DFT results

corundum (Al2O3), Ge–vacancy defect pair (Ge_Al–v_O), total magnetization (μB): 0 for q = +3, 1 for q = +2, metastable minimum for q = +2 by r²SCAN (remark: one charge is never the lowest (negative U); the pair isn't bound at some charges; this method missed its lab check) → ε(+3/+2) − Ev 1.94 eV, Ec − ε(+3/+2) 5.21 eV